Computed values

At the PBEsol level, Si: silicon with 2 O and 2 P added, and 2 Si removed, in charge state +1, structure 3d29d4 shows an energy relative to the starting structure of -2.24 eV.